DFT results

## α-quartz SiO2, (C_Si + C_O) complex, charge 0, atom: C with 1 C at 1.36 Å, 1 O at 1.40 Å and 1 Si at 1.88 Å, part of the defect
HSE06 ΔSCF on r2SCAN geometries results
remark: such values missed their lab check
ΔE_B(C 1s) relative to C_Si (q = 0): -6.99 eV